Computed values

pair of bare Cu(111) and, as its reference, amorphous SiO2 with 4.1 OH/nm², initial uptake of HfCl4 after the inhibitor 3-hexyne (100 Pa; a full layer wherever it stays), precursor pressure at the surface 10 Pa | transition-state theory on optB88-vdW//r2SCAN+rVV10 (no better than guessing on published processes) (remark: r2SCAN+rVV10 missed its lab check on sticking probabilities; first steps on ideal surfaces, not a film's selectivity; one patch of a glass that a learned potential made; the limits are for a further step that takes 1 s or no time; the slab has a lower form; this approach missed its lab check on selectivity; uptake on Cu(111) is rough) | minimum log10 ratio of the uptake rate on Cu(111) to that on SiO2 at 150 °C: -8.1 | minimum log10 ratio of the uptake rate on Cu(111) to that on SiO2 at 250 °C: -9.6 | minimum log10 ratio of the uptake rate on Cu(111) to that on SiO2 at 350 °C: -10.5 | upper limit of log10 of the uptake rate on Cu(111) over that on SiO2 at 150 °C: 0.0 | upper limit of log10 of the uptake rate on Cu(111) over that on SiO2 at 250 °C: 0.0 | upper limit of log10 of the uptake rate on Cu(111) over that on SiO2 at 350 °C: 0.0